First-principles data

We ran DFT-PBEsol on In2AlBAs4 (Amm2) and found that its V/N is 22.8 Å³ per atom.